DFT results

r²SCAN+D3(BJ) gives C6H14Cl4CoAs2 (space group P21/c) a largest local spin magnetic moment μ_spin of 2.532 μB.
HSE06+D3(BJ) predicts that C4MnNTe5 (space group C2/c) (remark: doubtful: differences from other cells or methods may come from unequal k-meshes, smearings or other settings) has a largest local spin magnetic moment μ_spin of 1.891 μB.